Calculated properties

Task: estimate the DFT-PBEsol result for the (112̄0) face of BaBiPt (space group P6₃/mmc) (7.0 Å thick film).
Answer: density of states N(E) averaged over approximately EF ± 0.4 eV 0.992 states/eV per atom